DFT results

## reaction Ta(N(CH3)2)(NH3)* → Ta(HN(CH3)2)(NH2)* on N-terminated ε-TaN(10-11)
harmonic transition-state theory on optB88-vdW//rev-vdW-DF2 results
remark: the same calculation in rev-vdW-DF2 missed its lab check on barriers
log10 kf(200 °C) in s⁻¹: 3.5
log10 kf(300 °C) in s⁻¹: 5.1
log10 kf(400 °C) in s⁻¹: 6.2
log10(k_rev/s⁻¹) at 300 °C: 4.2

## Ru(0001) (clean surface), I atom (bonded to 3 Ru of the surface) of reacted TiI4 (split into I3Ti (on Ru) and I (on Ru)), θ = 0.99 nm⁻²
RPBE ΔSCF on r²SCAN+rVV10 geometries results
remark: its lab check passed, but had no case like this; other products may be lower
I 3d5/2 XPS peak position on a Fermi-referenced binding-energy scale calibrated with one measured line: 620.07 eV

## gas-phase reaction HfCl4 + Si(OH)(NH2)3 → Hf(OSi(NH2)3)Cl3 + HCl, second reactant: a molecular model of a silanol on nitride; surface modeled: silicon nitride
ωB97X-D3(BJ) results
reacting Hf-Cl bond length in reactant 1: 2.31 Å
Mayer's bond order for the reacting hafnium-chlorine bond in the first-listed reactant: 1.17
Hf partial charge in the first reactant (Hirshfeld scheme): 0.66 e
r(H-O) for the reacting bond of reactant 2: 0.96 Å
Mayer bond order in reactant 2 of the H–O bond involved in the reaction: 0.94

## CH2 on hydroxylated anatase TiO2(001) with 4.7 terminal OH per nm², coverage 0.78 per nm², reacted: CH3 (with H from the surface, on O)
ωB97M-V//r²SCAN+rVV10 results
remark: not checked against measurements; the real surface's reconstruction is left out; other products may be lower
reactive chemisorption energy, gas-phase reference (negative = exothermic): -3.72 eV

## formation of [Ni(H2PO4)2(H2O)4] from [Ni(H2PO4)(H2O)5]⁺ and H2PO4⁻ in aqueous solution with loss of H2O, ligand, in any protonation state: phosphate
r²SCAN-D4/SMD//B3LYP-D4 with no outer waters results
remark: the same calculation in ωB97M-V/SMD missed its lab check; the method's mean absolute error on like measurements is 8.8 log units
log₁₀ K_bind (25 °C): 7.1

## gaseous AsFBr2⁺, doublet, cation of: dibromofluoroarsine
ωB97X-D3(BJ) results
ZPE correction: 0.121 eV

## atomic Cl adsorbed on Si-terminated C54-TiSi2(111)
detailed balance with unit sticking on r²SCAN+rVV10//rev-vdW-DF2 results
remark: the same calculation in rev-vdW-DF2 missed its lab check on binding energies
log₁₀ of the desorption rate coefficient in s⁻¹ at 200 °C: -20.8
log₁₀ of the desorption rate coefficient in s⁻¹ at 300 °C: -14.7
log₁₀ of the desorption rate coefficient in s⁻¹ at 400 °C: -10.4

## (10-10)-oriented AlN whose outermost Al atoms each carry one NH2 and whose outermost N atoms each carry one H, surface N atom (bonded to 2 H and Al, and to Al of the adsorbate; donating an H bond to N; level with the adsorbate-free surface's top heavy atom) beside the adsorbed product of the step N-H* + N-AlEt2* → (N)2AlEt* + C2H6 (earlier: AlEt3 monomer binds at N-H and loses Et as C2H6), θ = 1.08 nm⁻²
HSE06 ΔSCF on r²SCAN+rVV10 geometries results
remark: its lab check passed, but had no case like this; the product may have lower forms
BE(N 1s) relative to E_vac of the surface prior to adsorption (single-line experimental calibration): 402.92 eV
XPS chemical shift of N 1s from the substrate component: 1.98 eV

## 4H-carborundum, C interstitial, 4H polytype, charge -2, C1 symmetry, local vibrational mode: the 2nd highest of 2
RPBE at r²SCAN's lattice results
harmonic vibrational frequency: 1015 cm^-1

## InGaZnO4 (amorphous, low density, 5.24 g/cm³), Zn atom (bonded to 5 O; to 4 O without the defect; 2.69 Å from the defect) at interstitial H (charge -1; as a hydroxyl; nearest metals Zn at 2.5 Å, In at 2.7 Å, Zn at 2.7 Å, Ga at 3.0 Å and Zn at 3.2 Å)
r2SCAN results
remark: not checked against measurements; a learned potential made the glass; metals trap two of the electrons, and in HSE06 such forms are almost never as stable as charge +1; includes a lasting rearrangement of the glass; without the cell's charged background, about 0.2 eV higher per unit of positive charge; with the core hole its sign may differ
initial-state contribution to the Zn 1s binding energy shift from the average over Zn atoms in the defect-free film: 0.07 eV
Zn 1s binding energy shift in the initial-state approximation, relative to the same atom without the defect: -0.45 eV

## SiO2 on 4H-SiC(11-20), interstitial C (charge 0; 0.8 Å into the amorphous SiO2 from the interface; nearest its centre are C at 0.0 Å, O at 1.2 Å and C at 1.5 Å) in a stack
PBEsol on HSE06 geometries results
remark: atoms' shifts narrowly missed their lab check; one small model of the interface; atoms move off their sites
defect-induced initial-state O 1s core-level shift for one atom 2.9 Å from the defect center: 0.03 eV
defect-induced initial-state C 1s core-level shift for one atom 3.0 Å from the defect center: 0.03 eV
defect-induced initial-state O 1s core-level shift for one atom 3.0 Å from the defect center: 0.01 eV
defect-induced initial-state Si 2p core-level shift for one atom 3.1 Å from the defect center: 0.21 eV
defect-induced initial-state O 1s core-level shift for one atom 3.3 Å from the defect center: -0.10 eV
initial-state contribution to the defect-induced Si 2p binding-energy shift ΔEB of an individual atom 3.6 Å from the defect center (algebraically lower of 2 distinct shifts at that distance): -0.04 eV

## gaseous SCl2, name: sulfur dichloride
binary-encounter-Bethe (BEB) theory on Hartree-Fock orbitals with an ωB97M-V threshold results
remark: not checked against measurements
kiz (Maxwellian, Te = 2 eV): 2.4e-16 m³/s
kiz (Maxwellian, Te = 3 eV): 2e-15 m³/s
kiz (Maxwellian, Te = 5 eV): 1.3e-14 m³/s
kiz (Maxwellian, Te = 10 eV): 6.7e-14 m³/s

## gaseous MoF4Cl, name: chlorotetrafluoromolybdenum
ωB97M-V without VV10//ωB97X-D3(BJ) results
remark: not checked against measurements
mean static electronic polarisability: 8.50 Å^3

## gaseous Al(OH)3
PBE0-D3(BJ) results
coordination bond length Al-O, central atom to ligand: 1.688 Å
IAO partial charge of the central Al atom: 1.53 e
atoms-in-molecules (AIM) charge of the central Al atom: 2.52 e

## NH adsorbed on Ni(111)
r²SCAN+rVV10//rev-vdW-DF2 results
remark: the same calculation in rev-vdW-DF2 missed its lab check
formation energy (reference species: NH3(g), H2(g)): -0.22 eV

## O⁻ + SOI2⁺ (rearranged) ion-pair channel of gas-phase SO2I2 under electron impact
ωB97M-V//ωB97X-D3(BJ) results
remark: not checked against measurements
thermodynamic threshold energy at 0 K: 11.84 eV

## dissociation of adsorbed Al(Me-amd)Cl2 into adsorbed AlCl2 and adsorbed Me-amd on the Al/Ni-terminated (110) surface of NiAl, Me-amd: N,N'-dimethylacetamidinate
r²SCAN+rVV10//rev-vdW-DF2 results
remark: this method puts whole depositions too far uphill
ΔEr (each adsorbed species calculated separately): 0.35 eV

## gas-phase dissociation Sb(OEt)2⁻ → Sb(OEt)⁻ + OEt
ωB97M-V//ωB97X-D3(BJ) results
remark: not checked against measurements; a structure keeps a stray imaginary mode
dissociation energy (T = 0 K): 2.88 eV

## tetragonal (P42/nmc) ZrO2 with Y on 6.25% of the cation sites, compensating vacancies on 1.56% of the O sites and uncompensated vacancies on 1.56% of the O sites, stress-free, one quasi-random Zr30Y2O62 cell
LDA results
remark: not checked against measurements
average ion-clamped dielectric constant ε∞: 5.82

## a-In–Ga–Zn–O with cation ratio In:Ga:Zn = 1:2:1, In atom (neighbours O at 2.07, 2.11, 2.13, 2.17 and 2.23 Å; nearest metal Ga at 3.09 Å; 5.04 Å from the defect) at an O vacancy holding one H (charge 0; as H on metal; the missing O was bonded to 3 In and 1 Ga; nearest metals Ga at 2.2 Å, In at 2.4 Å, In at 2.5 Å, In at 2.6 Å and Zn at 3.1 Å)
HSE06 on r²SCAN geometries results
remark: not checked against measurements; a learned potential made the glass; it may ionize in a larger cell; this method's Ga and In couplings were 30 to 70% too small in two measured radicals; the isotropic part lacks core polarization; this form is never the stable one in HSE06
A_iso(¹¹⁵In): 79.0 MHz
principal ¹¹⁵In hyperfine coupling constant of least magnitude: 78.0 MHz
intermediate-magnitude principal value of the ¹¹⁵In hyperfine tensor: 79.0 MHz
¹¹⁵In hyperfine coupling tensor principal component (largest in magnitude): 80.0 MHz

## single Si adatom on the Y-terminated surface of the CrB-type YSi(010) slab, ideal surface with the energetically preferred termination
r2SCAN results
remark: not checked against measurements; this ideal face wouldn't be stable in equilibrium
Vineyard attempt frequency along [001]: 9.2 THz
imaginary frequency at the top of the migration barrier along [001], given as a positive number: 2.5 THz

## carbon (Fd-3m, cubic), substitutional Cd impurity, q = -2, defect density 1×10²⁰ cm⁻³, without phonon-carrier scattering
r²SCAN + T-matrix and Boltzmann transport results
remark: this method missed its lab check on dopants that give free carriers
lattice thermal conductivity κL at room temperature in the mass-only approximation for defect scattering: 533 W/(m·K)
LTC at room temperature with the defect modelled solely by changes in interatomic force constants: 798 W/(m·K)

## monoclinic ZrO2(-111), hydroxylated (4.5 bridging OH per nm²), reaction [C2H5O]* + MoO2Cl2 → Cl* + [C2H5O]MoO2Cl at a full inhibitor layer of ethanol (bound by EtOH + OH* → C2H5O* + H2O; 4.5 per nm²), lateral cell area: 1.33 nm²
optB88-vdW//r²SCAN+rVV10 results
remark: not checked against measurements; other bonds change too
E(separated products) − E(separated reactants): 0.11 eV

## gaseous RuHF2, name: difluorohydridoruthenium
B2GP-PLYP-D3(BJ)//ωB97X-D3(BJ) results
remark: not checked against measurements
vertical ionization potential: 10.73 eV
adiabatic ionization energy (AIE): 10.57 eV
electron affinity at the fixed neutral geometry: 1.87 eV
adiabatic electron affinity: 1.95 eV
anion VDE: 2.09 eV

## amorphous In-Ga-Zn oxide (In:Ga:Zn = 2:3:1), O atom (bonded to 1 In, 2 Ga and 1 Zn at 1.85 to 2.15 Å), defect-free, quenched sample 1
r2SCAN results
remark: such values missed their lab check; a learned potential made the glass
C_Q(¹⁷O): 2.74 MHz
asymmetry parameter of the nuclear quadrupole interaction: 0.61

## one-layer-thick CuInP2S6 sheet with a CuInP2S6-type crystal structure, -4% in-plane biaxial strain, relaxation started from the polar phase, upward polarization
PBEsol with spin-orbit coupling results
remark: not checked against measurements
computed band gap Eg: 1.8 eV

## gas-phase reaction MoOF4 + SiF(OH)(OSiH3)2 → Mo(OSiF(OSiH3)2)(OH)F4, second reactant: a molecular model of a silanol beside a fluoride; surface modeled: silica
PW6B95-D3(BJ)//ωB97X-D3(BJ) results
remark: not checked against measurements
enthalpy of activation at 298 K (singlet pathway, from separated reactants): 79.4 kJ/mol

## bare Rh(111), intact adsorbed TaF5, coverage 1.01 per nm²
r²SCAN on r²SCAN+rVV10 geometries results
adsorbate-modified work function: 6.02 eV

## one Ga atom on defect-free freestanding single-layer 1H-MoS2, at the top of the penetration barrier
r²SCAN+rVV10 results
deformation energy, E_def, of the 2D sheet: 6.87 eV

## monoclinic hafnium(IV) oxide, B at the Hf position, charge +1, spin 1, about C1 symmetry, nucleus: Hf with 7 O at 2.03 to 2.25 Å, 6.3 Å from the atom with the most spin
r²SCAN on HSE06 geometries results
remark: a lower, rearranged state exists; the isotropic part lacks core polarization
Hf-177 isotropic HFCC: 14.7 MHz
b(¹⁷⁷Hf) in A∥ = a + 2b: 2.60 MHz

## amorphous In-Zn mixed oxide with a molar In-to-Zn ratio of 2:1, Zn atom (bonded to 4 O; 3.80 Å from the defect) at an O vacancy holding one H (charge +1; as H on metal; the missing O was bonded to 3 In; nearest metals In at 2.0 Å, In at 2.1 Å, In at 2.8 Å, In at 3.3 Å and In at 3.7 Å)
LAK on r²SCAN geometries results
remark: such values missed their lab check; a learned potential made the glass
⁶⁷Zn C_Q: 20.2 MHz

## BBB* on Al-terminated Al3Ti(110)
r²SCAN+rVV10//rev-vdW-DF2 results
remark: the same calculation in rev-vdW-DF2 missed its lab check; the surface itself rearranges
formation energy (reference species: BH3(g), H2(g)): -1.78 eV